DFT results

When triclinic C14H13Ag2NO5P2 (P-1) is calculated with r²SCAN+rVV10 shifted to the HSE06 gap, the 589 nm refractive index for polarization 35° off the c-axis is 1.71, the n(589 nm) at 25° from the b axis is 1.78 and the index of refraction at 589 nm along a principal axis tilted 41° from a is 1.83.

We ran r²SCAN+rVV10 shifted to the HSE06 gap on Rb2MgBr4 (P21/m) and found that its b-axis refractive index at 589 nm is 1.68, its principal refractive index at 589 nm (axis close to the bc-plane normal) is 1.68 and its 589 nm refractive index for polarization 3° off the c-axis is 1.69.

We ran r²SCAN shifted to the HSE06 gap on hexagonal NaMg4Os2H13 (P63/mmc) and found that its ordinary refractive index at 589 nm is 2.11 and its refractive index at 589 nm for light polarized along c is 2.06.

When monoclinic C9H14ClN3O3 (P21) is calculated with r²SCAN+rVV10 shifted to the HSE06 gap, the index of refraction at 589 nm along a principal axis tilted 51° from a is 1.57, the b-axis refractive index at 589 nm is 1.77 and the 589 nm refractive index for polarization 36° off the c-axis is 1.85.

We ran r²SCAN shifted to the HSE06 gap on orthorhombic Rb2Pd(NO2)2Cl2 (Cmce) and found that its refractive index along the a axis at 589 nm is 1.89, its b-axis refractive index at 589 nm is 1.94 and its refractive index at 589 nm for light polarized along c is 1.93.

When Cr5O12 (Pbcn) is calculated with r²SCAN+U shifted to the HSE06 gap, the refractive index along the a axis at 589 nm is 2.47, the b-axis refractive index at 589 nm is 2.55 and the refractive index at 589 nm for light polarized along c is 2.50.

When trigonal CsKNbCl6 (P-31c) is calculated with r²SCAN+rVV10 shifted to the HSE06 gap, the ordinary refractive index at 589 nm is 1.69 and the refractive index at 589 nm for light polarized along c is 1.67.

We ran r²SCAN+rVV10 shifted to the HSE06 gap on Rb3AlSb2 (Ibam) and found that its refractive index along the a axis at 589 nm is 3.34, its b-axis refractive index at 589 nm is 2.73 and its refractive index at 589 nm for light polarized along c is 3.21.

We ran r²SCAN shifted to the HSE06 gap + spin-orbit coupling on monoclinic CeUO5 (C2/c) and found that its refractive index at 589 nm for light polarized along c is 2.16, its b-axis refractive index at 589 nm is 2.31 and its refractive index n at 589 nm for polarisation normal to (100) is 2.45.

When rhombohedral RbBiSe2 (R-3m) is calculated with r²SCAN+rVV10 shifted to the HSE06 gap, the ordinary refractive index at 589 nm is 3.67 and the refractive index at 589 nm for light polarized along c is 3.10.

When rhombohedral SrBi2S4 (R-3m) is calculated with r²SCAN shifted to the HSE06 gap + spin-orbit coupling, the ordinary refractive index at 589 nm is 4.04 and the refractive index at 589 nm for light polarized along c is 3.34.

We ran r²SCAN+rVV10 shifted to the HSE06 gap on PbGa2NpBr8 (P2/m) and found that its index of refraction at 589 nm along a principal axis tilted 44° from a is 1.65, its 589 nm refractive index for polarization 43° off the c-axis is 1.87 and its b-axis refractive index at 589 nm is 2.12.

When RbTlPuSe3 (P21/m) is calculated with r²SCAN+rVV10 shifted to the HSE06 gap, the b-axis refractive index at 589 nm is 2.46, the index of refraction at 589 nm for light polarized perpendicular to the ab-plane is 2.34 and the refractive index along the a axis at 589 nm is 2.49.

We ran r²SCAN shifted to the HSE06 gap on tetragonal Ag5AlF8 (I-4) and found that its ordinary refractive index at 589 nm is 1.70 and its refractive index at 589 nm for light polarized along c is 1.69.

We ran r²SCAN+rVV10 shifted to the HSE06 gap on monoclinic ordered Mg0.5Cd0.5Te (Cm) and found that its index of refraction at 589 nm along a principal axis tilted 4° from a is 2.68, its 589 nm index of refraction with vibration direction nearly normal to (001) is 2.69 and its b-axis refractive index at 589 nm is 2.70.

We ran r²SCAN shifted to the HSE06 gap on monoclinic Rb2BaZn2O4 (C2/m) and found that its index of refraction at 589 nm along a principal axis tilted 14° from a is 1.80, its b-axis refractive index at 589 nm is 1.84 and its 589 nm refractive index for polarization 56° off the c-axis is 1.88.

When La2CuScTe5 (Cmc21) is calculated with r²SCAN+rVV10 shifted to the HSE06 gap, the refractive index along the a axis at 589 nm is 3.81, the b-axis refractive index at 589 nm is 4.31 and the refractive index at 589 nm for light polarized along c is 4.10.

When rhombohedral Rb3Ce3ZrS8 (R-3m) is calculated with r²SCAN+rVV10 shifted to the HSE06 gap, the ordinary refractive index at 589 nm is 2.17 and the refractive index at 589 nm for light polarized along c is 1.99.

When monoclinic AcMnTeO6 (Cc) is calculated with r²SCAN+U shifted to the HSE06 gap, the 589 nm refractive index for polarization 12° off the c-axis is 1.90, the b-axis refractive index at 589 nm is 1.96 and the index of refraction at 589 nm along a principal axis tilted 13° from a is 2.01.

When orthorhombic MgSn3Br8 (C222) is calculated with r²SCAN+rVV10 shifted to the HSE06 gap, the refractive index along the a axis at 589 nm is 3.04, the b-axis refractive index at 589 nm is 2.31 and the refractive index at 589 nm for light polarized along c is 3.03.

We ran r²SCAN+rVV10 shifted to the HSE06 gap on triclinic AlH5C6OCl2 (P-1) and found that its index of refraction at 589 nm along a principal axis tilted 22° from a is 1.59, its n(589 nm) at 35° from the b axis is 1.81 and its n(589 nm) at 60° from the b axis is 1.83.

We ran r²SCAN+rVV10 shifted to the HSE06 gap on orthorhombic Rb2PdCl3F (Amm2) and found that its refractive index along the a axis at 589 nm is 1.60, its b-axis refractive index at 589 nm is 1.83 and its refractive index at 589 nm for light polarized along c is 1.75.

When rhombohedral DyTlPo2 (R-3m) is calculated with r²SCAN+rVV10 shifted to the HSE06 gap, the ordinary refractive index at 589 nm is 4.33 and the refractive index at 589 nm for light polarized along c is 4.27.

We ran r²SCAN shifted to the HSE06 gap on orthorhombic K2CrO4 (dipotassium chromate) (Pnma) and found that its refractive index along the a axis at 589 nm is 1.90, its b-axis refractive index at 589 nm is 1.88 and its refractive index at 589 nm for light polarized along c is 1.88. When it is measured, the refractive index is 1.722 (tarapacaite, α, orthorhombic, single crystal, at 589 nm) and the refractive index is 1.7261 (tarapacaite, at 589 nm).

When Al2Te4O11 (P21/c) is calculated with r²SCAN shifted to the HSE06 gap, the index of refraction at 589 nm along a principal axis tilted 27° from a is 1.98, the b-axis refractive index at 589 nm is 2.04 and the 589 nm refractive index for polarization 17° off the c-axis is 2.06.

When C12H14Cl2N2 (Pnnm) is calculated with r²SCAN+rVV10 shifted to the HSE06 gap, the refractive index along the a axis at 589 nm is 1.99, the b-axis refractive index at 589 nm is 1.76 and the refractive index at 589 nm for light polarized along c is 2.00.

We ran r²SCAN+rVV10 shifted to the HSE06 gap on triclinic Ag2PbPuBr8 (P-1) and found that its index of refraction at 589 nm along a principal axis tilted 26° from a is 2.08, its n(589 nm) at 45° from the b axis is 2.10 and its 589 nm refractive index for polarization 23° off the c-axis is 2.27.

We ran r²SCAN+rVV10 shifted to the HSE06 gap on rhombohedral Tl3NpSb3Se8 (R-3m) and found that its ordinary refractive index at 589 nm is 4.98 and its refractive index at 589 nm for light polarized along c is 4.64.

When monoclinic AgNiCoF6 (C2/c) is calculated with r²SCAN+U shifted to the HSE06 gap, the 589 nm refractive index for polarization 43° off the c-axis is 0.82, the index of refraction at 589 nm along a principal axis tilted 42° from a is 1.51 and the b-axis refractive index at 589 nm is 2.27.

When orthorhombic Ca3SbAs (Pmmn) is calculated with r²SCAN+rVV10 shifted to the HSE06 gap, the refractive index along the a axis at 589 nm is 3.52, the b-axis refractive index at 589 nm is 3.67 and the refractive index at 589 nm for light polarized along c is 4.43.

When rhombohedral In2GaPuI6 (R3) is calculated with r²SCAN+rVV10 shifted to the HSE06 gap, the ordinary refractive index at 589 nm is 2.50 and the refractive index at 589 nm for light polarized along c is 2.39.

When K3InSb2 (Ibam) is calculated with r²SCAN+rVV10 shifted to the HSE06 gap, the refractive index along the a axis at 589 nm is 3.10, the b-axis refractive index at 589 nm is 2.95 and the refractive index at 589 nm for light polarized along c is 3.48.